Simulation summary

According to LAK on r²SCAN geometries, an O atom (bonded to 1 In and 3 Zn; 3.80 Å from the defect) at interstitial H (charge -1; as a hydroxyl; nearest metals Ga at 2.4 Å, In at 2.5 Å, Zn at 2.6 Å, In at 2.7 Å and Zn at 2.7 Å) in amorphous InGaZnO4 (cooled at 270 K/ps) (remark: such values missed their lab check; a learned potential made the glass; it may ionize in a larger cell; metals trap two of the electrons, and in HSE06 such forms are almost never as stable as charge +1; includes a lasting rearrangement of the glass) has a quadrupole coupling C_Q of ¹⁷O of 2.19 MHz.